DFT results

* hydroxylated monoclinic ZrO2(-111), with 4.5 bridging OH per nm², reaction O-H* + O-Zr(NEtMe)3* → (O)2Zr(NEtMe)2* + HNEtMe (later ligand exchange; following O-H* + Zr(NEtMe)4 → O-Zr(NEtMe)3* + HNEtMe; the grafted Zr is bonded to two O of the surface), 1.33 nm² cell: r2SCAN+rVV10 (remark: other bonds change too) ZPE correction to the reaction energy, with separated products as the final state 0.00 eV
* clean Si(001)-2×1, reaction GeCl2(g) → GeCl2* (addition to dangling bonds; the Ge atom bridges the two sites) at the two atoms of one dimer (bare Si and bare Si), 2.36 nm² cell: r2SCAN+rVV10 (remark: other bonds change too) change in zero-point energy from the separated reactants to the product 0.04 eV
* F-terminated Si0.5Ge0.5(100)-(2×1) surface with one F per dimer atom, etch step H(g) → H (on its neighbour Si), with the surface's Ge-Si parted (the first reaction of H• near the Ge-Si dimer bond of (*Si)2(*SiF)GeF), four-coordinate silicon site, initial bond distances 1.59 Å to fluorine and 2.38, 2.39 and 2.46 Å to germanium, 1.22 nm² cell: r2SCAN+rVV10 (remark: its electronic state is in doubt; one random arrangement of the alloy) ΔE_ZPE for the reaction, from isolated reactants to product 0.20 eV
* amorphous SiO2 with 4.1 Si-CH3 per nm², etch step (*O)3Si(CH3) + H2O(g) → (*O)2Si(CH3)(OH) + *OH (H2O breaking the Si-O back bond), at the Si that starts bonded to O at 1.61, O at 1.64, O at 1.66 and C at 1.84 Å, whose 1.66 Å bond breaks, 1.45 nm² cell: r2SCAN+rVV10 (remark: may include the release of crowding strain; one patch of a glass that a learned potential made; one site of one small amorphous model) ΔZPE_rxn (separated reactants → product) 0.05 eV
* Si3N4(0001) (β phase) covered by NH2 at 6.0 per nm² and NH at 6.0 per nm², etch step (*N)2(*NH)Si(NH2) + HF(g) + HF(g) → (*N)2(*NH)SiF + HF(g) + NH3(g) (HF replacing NH2, with a second HF as the proton's relay), cell area 1.50 nm²: r2SCAN+rVV10 zero-point energy correction to the reaction energy, from separated reactants to separated products 0.03 eV
* amorphous InGaZnO4 network, reaction In-O + H2O → In-OH + H-O of one molecule with one In-O bond, at one 2.09 Å bond picked as typical, with the attacked In bonded to 5 O, and the leaving O to 1 Ga, 1 Zn and 1 In at angles of 102° and 137° to the bond: r2SCAN+rVV10 (remark: a learned potential made the glass; other bonds change too; the attacked bond doesn't fully break; the search may have missed a lower form) zero-point vibrational energy correction to the reaction energy (isolated molecule and bare glass as reactants) 0.13 eV
* otherwise H-covered 4H-SiC(11-20), reaction SiHCl(g) → SiHCl* (addition to dangling bonds; the Si atom bridges the two sites) at two bonded surface atoms (bare Si and bare C), surface supercell of 1.07 nm²: r2SCAN+rVV10 change in zero-point energy from the separated reactants to the product 0.14 eV
* clean Si(001)-2×1, reaction Sb (adatom) + Si (top layer) → Sb (top layer) + Si (adatom) (an adatom's exchange into the top layer), 2.36 nm² cell: r2SCAN+rVV10 (remark: a bare dimer is flat rather than buckled in some state; other bonds change too) zero-point vibrational energy (ZPVE) correction to the reaction energy -0.02 eV